Computed values

Crystal & Symmetry & Case & Theory & Result \\
\hline
aluminum tetraoxycarbide & No. 36 & uniaxial [001] strain of +2.25%, laterally clamped & DFT-PBEsol & strain energy per atom 3.992 meV per atom; tension-positive uniaxial stress 4.552 GPa \\
Pd$_3$PtAg$_2$S$_6$ & No. 164 & - & DFT (r2SCAN) & lowest optical-branch frequency at the BZ center (negative for an imaginary mode) 54.43 1/cm \\